Simulation summary

When the reactant-complex minimum on the gas-phase potential energy surface for the oxidative addition Ru(CH2CHCH2)2 + HI → RuH(CH2CHCH2)2I (in the singlet electronic state) is calculated with ωB97X-D3(BJ), the entropy with respect to the infinitely separated reactants (298 K, 1 bar) is -138.5 J/(mol K) and the Σq_Hirshfeld (atoms of reactant 1) is -0.16 e.
When Re at the Ga position (Re_{Ga}) in monoclinic Ga2O3 (charge +2, spin 1, on the Ga site with 6 O at a mean 2.00 Å, about C1 symmetry, nucleus: Ga with 6 O at 1.90 to 2.18 Å, 3.14 Å from the atom with the most spin) is calculated with HSE06 (remark: the isotropic part lacks core polarization), the ⁶⁹Ga isotropic hyperfine coupling is 62.6 MHz and the dipolar hyperfine coupling T(⁶⁹Ga) (A∥ = A_iso + 2T) is 2.01 MHz.
When K at the W position (K_{W}) in W2N [I41/amd] is calculated with RPBE on r2SCAN geometries (remark: not checked against measurements; the host's order may not be its lowest), the K impurity formation energy, referenced to bulk K and bulk W is 3.08 eV.
We ran r2SCAN on PBEsol geometries on substitutional Ni on the Ta site at the 1/2⟨111⟩ 71° mixed dislocation in Ta [Im-3m] (Burgers vector b = 1/2⟨111⟩, ξ = ⟨111⟩, glide on (110), linear defect density of 1 per 8.5 Å) (remark: this method missed its lab check) and found that its dislocation binding energy Eb (Eb > 0 means attraction) is 1.04 eV.
We ran HSE06 on r2SCAN geometries on an O atom (bonded to 3 In and 1 Ga; to 2 In, 1 Ga and 1 Zn without the defect; 3.73 Å from the defect) at interstitial H (charge -1; as a hydroxyl; nearest metals Ga at 2.5 Å, In at 2.6 Å, In at 2.7 Å, In at 3.0 Å and In at 3.2 Å) in non-crystalline In–Ga–Zn oxide with [In]:[Ga]:[Zn] = 2:3:1 (remark: such values missed their lab check; a learned potential made the glass; it may ionize in a larger cell; metals trap two of the electrons, and in HSE06 such forms are almost never as stable as charge +1) and found that its C_Q (e²qQ/h) of ¹⁷O is 3.14 MHz.
When a Ga atom (with a share of the trapped electrons; neighbours O at 1.90, 1.99, 2.02 and 2.04 Å; nearest metal In at 2.85 Å; 1.82 Å from the defect) at an O vacancy (charge 0; the missing O was bonded to 1 In and 2 Ga; nearest metals In at 1.4 Å, Ga at 1.8 Å, Ga at 2.3 Å, In at 3.5 Å and In at 3.5 Å) in non-crystalline In–Ga–Zn oxide with [In]:[Ga]:[Zn] = 3:1:1 is calculated with HSE06 on r2SCAN geometries (remark: such values missed their lab check; a learned potential made the glass; it may ionize in a larger cell), the NQCC C_Q for Ga-71 is 15.3 MHz and the EFG tensor asymmetry is 0.70.
When an O atom (neighbours Ga at 1.82 Å (which has 4 O), Zn at 2.04 Å (5 O), In at 2.11 Å (6 O)) in amorphous In-Ga-Zn oxide (In:Ga:Zn = 1:3:2) (defect-free, quenched sample 5, 1 eV broadening, energy scale calibrated to ZnO's measured peak) is calculated with r2SCAN with half a core hole (remark: not checked against measurements; a learned potential made the glass), the O K-edge XAS peak cross-section (1st of 4 peaks) is 0.84 Mb, the O K-edge XANES peak height (absolute cross section, 2nd of 4 peaks) is 1.15 Mb, the maximum cross-section of the 3rd of 4 peaks in the O K-edge absorption spectrum is 0.47 Mb and the O K-edge NEXAFS peak height (absolute cross section, 4th of 4 peaks) is 0.50 Mb.
We ran HSE06 on the Mg-F pair (Mg_{Hf}–F_{O}) in monoclinic HfO2 [P21/c] (charge 0, spin 1/2, on the O site with 3 Hf at a mean 2.08 Å, about C1 symmetry, nucleus: Hf with 7 O at 2.03 to 2.22 Å, 2.17 Å from the atom with the most spin) (remark: this charge is never the stable one; the isotropic part lacks core polarization) and found that its ¹⁷⁷Hf A-tensor eigenvalue of smallest magnitude is -17.9 MHz, its intermediate-magnitude principal value of the ¹⁷⁷Hf hyperfine tensor is -18.6 MHz and its ¹⁷⁷Hf A-tensor eigenvalue of largest magnitude is -20.7 MHz.
We ran RPBE//rev-vdW-DF2 on the reaction Mo(PhEt)2* → Mo(PhEt)* + PhEt* on Mo(110) precovered with 9.1 NH per nm² (1.75 nm² cell, PhEt: ethylbenzene) (remark: the layer has a lower arrangement that the search missed; the path may rise further; only an estimate, as no saddle converged) and found that its TS energy vs. gas-phase reactant is 3.60 eV.
We ran r2SCAN+rVV10 on a surface As atom (bonded to 3 In, and to In of the adsorbate; 0.3 Å below the adsorbate-free surface's top heavy atom) beside the adsorbed product of the step InMe3 → InMe2* + Me* on clean InAs(110) slab (at a coverage of 0.64/nm²) (remark: the product may have lower forms) and found that its shortest As-In bond distance is 2.62 Å, its d_max(As–In) is 2.76 Å and its surface–adsorbate As–In bond length is 2.61 Å.
We ran LC-ωPBE-D3(BJ)/SMD//B3LYP-D4 on the OH⁻-induced splitting of the Hf–O bond in a water-solvated hafnium silicate cluster (HfF3-OSi(OH)3) (hydrolytic pathway, 1 M etchant, 3 added explicit waters) (remark: this method missed its lab check; the metal has fewer neighbors than in many solids, so may react far more easily than its film; the metal may hold too few waters; ωB97M-V's barriers on metals are below measured ones; forms with a further bridge, which can be much lower, were left out) and found that its Gibbs energy of activation at 25 °C taken as the largest increase from the reactants or any preceding minimum is 50.4 kJ mol⁻¹ and its log10 of the pseudo-first-order Eyring rate constant per bond in s⁻¹ at 25 °C and 1 mol/L etchant is 4.0.
We ran r2SCAN+rVV10 on wurtzite-type GaN with magnesium substituted on 37.5% and molybdenum on 12.5% of the cation sites (no applied stress, one SQS realization with cell contents Ga24Mg18Mo6N48) and found that its mass density ρ is 4.766 g/cm3.
We ran HSE06 on the Ge-Ge pair (Ge_{Zr}–Ge_{Zr}) in monoclinic ZrO2 [P21/c] (minimum-energy configuration at every charge state) (remark: not checked against measurements) and found that its Ω_rel at q = 0 is -5.3 Å³, its dE_f/dε for biaxial strain in the (001) plane, tension positive, q = 0 is 318 meV/% and its strain coefficient of the formation energy for uniaxial stress along [100], tension positive, charge state q = 0 is 64 meV/%.
When Pt at the In position (Pt_{In}) in ZnInGaO4 [R3m] (ordered approximant, net defect charge +1 e, 1×10²⁶ defects/m³, e-ph scattering omitted) is calculated with HSE06 (partly with r2SCAN force constants) + T-matrix and Boltzmann transport (remark: the same calculation in r2SCAN missed its lab check on dopants that give free carriers; the defect's scattering is probably a little low; the real, disordered material conducts heat much less well), the average phonon-defect relaxation rate 1/τ at 0.5 THz, force-constant change only is 0.0091 ns⁻¹, the average phonon-defect relaxation rate 1/τ at 1 THz, force-constant change only is 0.14 ns⁻¹, the average phonon-defect relaxation rate 1/τ at 1.5 THz, force-constant change only is 0.78 ns⁻¹ and the average phonon-defect relaxation rate 1/τ at 2 THz, force-constant change only is 2.7 ns⁻¹.
When Ag at the Ti position (Ag_{Ti}) in antiferrodistortive SrTiO3 (charge -1, spin 1, about C1 symmetry, nucleus: Ti with 6 O at 1.84 to 2.06 Å, 3.9 Å from the atom with the most spin, mean of 3 alike) is calculated with DD-PBE0 on HSE06 geometries (remark: not checked against measurements; some of the distortion may be the host's own), the quadrupole coupling constant eQV_zz/h for titanium-47 is -15.0 MHz.
When the Sn-Mg pair (Sn_{Ga}–Mg_{Ga}) in wurtzite GaN (defect charge of 0) is calculated with r2SCAN, the Bader charge on a single Ga atom at 3.9 Å from the defect centre is 1.61 e, the q_Bader(Ga) averaged over 2 atoms 4.2 Å from the defect center is 1.61 e, the q_Bader(Ga) averaged over 2 atoms 4.5 Å from the defect center is 1.61 e and the Bader charge on a single N atom at 4.5 Å from the defect centre is -1.62 e.
When the dissociation of adsorbed SiH4 into adsorbed SiH3 and H on Co/Si-terminated CoSi(100) at a preadsorbed Si coverage of 13.7 nm⁻² (periodic surface cell of 1.17 square nanometres) is calculated with harmonic transition-state theory on RPBE//rev-vdW-DF2, the log10 of the backward rate constant in site⁻¹ s⁻¹ at 300 °C and unit coverages is -5.5 and the reactive sticking coefficient at 300 °C (log10) is -11.3.
When a short-circuited Mo(110)/Hf0.5Zr0.5O2(001)/Mo(110) capacitor with a polar Pca2_1 film (8 cation planes thick, ordered alloy, bcc Mo strained to fit the film, abrupt single-domain model, polarization counted from cubic fluorite, with Zn in place of all the outermost cations and 1 O removed for each outermost cation at its top interface, polarized toward the top interface) is calculated with RPBE on r2SCAN+rVV10 geometries (remark: the same calculation in HSE06 missed its lab check; the film became distorted at an interface), the electron Schottky barrier height with polarization pointing away from the interface is 1.46 eV, the electron barrier height for polarization directed toward the interface is 1.52 eV, the φBp at the interface where P points from the electrode into the film is 2.66 eV and the Φp (P pointing toward the interface) is 2.59 eV.
We ran PBEsol ΔSCF on r2SCAN geometries on the Ge-Ga pair (Ge_{Al}–Ga_{Al}) in 2H-AlN (charge +1, atom: Ga with 4 N at 1.93 to 1.98 Å, part of the defect) (remark: such values missed their lab check, which had only other elements) and found that its Ga 2p core-level shift with respect to Ga_Al in the 0 charge state is 0.55 eV.
We ran HSE06 on r2SCAN geometries on In-substituted CdTe (F-43m, 6.25% In occupancy on the Cd site, 9.0×10²⁰ cm⁻³) (regular array of uncharged dopant atoms, r2SCAN+rVV10-optimized cell of the undoped host, spin-orbit effects omitted) (remark: not checked against measurements; a negative gap means that bands overlap; its carriers are neither clearly free nor bound) and found that its energy separation of filled and empty bands in the doped crystal at the calculated k-points is -0.357 eV.
When C on Mg's site in MgZn3Se4 [P-43m] (an ordered alloy) is calculated with HSE06, the C–Se nearest-neighbour bond length for charge +2 is 2.04 Å, the Δr(C) from the lattice site, q = +2 is 0.06 Å, the C–Se nearest-neighbour bond length for charge +1 is 1.95 Å, the Δr(C) from the lattice site, q = +1 is 0.56 Å, the C–Se nearest-neighbour bond length for charge -1 is 1.73 Å and the Δr(C) from the lattice site, q = -1 is 2.87 Å.
We ran r2SCAN on an H interstitial near the Al2O3/Al0.25Ga0.75N(0001) interface (0.9 Å into the Al0.25Ga0.75N from interface 2, the N face, (000-1), of Al0.25Ga0.75N against Al2O3, bonded to 1 N at charge +1, bonded to 2 Al at charge -1, Fermi level at the VBM of Al0.25Ga0.75N, against H2 molecules) (remark: one site in one model; not checked against measurements) and found that its formation energy of the defect with charge q = +1 is -1.58 eV.
When Na-doped tetragonal (P42/nmc) Hf0.5Zr0.5O2 with Na on 6.25% of cation sites and compensating vacancies on 4.69% of O sites (no applied stress, one SQS realization with cell contents Hf15Zr15Na2O61) is calculated with r2SCAN+rVV10 (remark: the tetragonal cell is distorted, and is tetragonal only on average), the average Bader charge per Na atom is 0.89 e, the average Bader charge per Hf atom is 2.73 e, the average Bader charge per Zr atom is 2.69 e and the average Bader charge per O atom is -1.36 e.
When hexagonal MoS2 (2H, P63/mmc) with 6.25% Se occupancy of the S site (2.3×10²¹ Se atoms/cm³) (ordered uncharged dopants in a bulk layered crystal, r2SCAN+rVV10-optimized lattice of the undoped material, spin-orbit effects ignored) is calculated with r2SCAN on r2SCAN+rVV10 geometries (remark: not checked against measurements), the energy of the K conduction valley above the CBM, undoped host is 0.064 eV and the doping-induced change in the K conduction-valley energy relative to the CBM is 0.059 eV.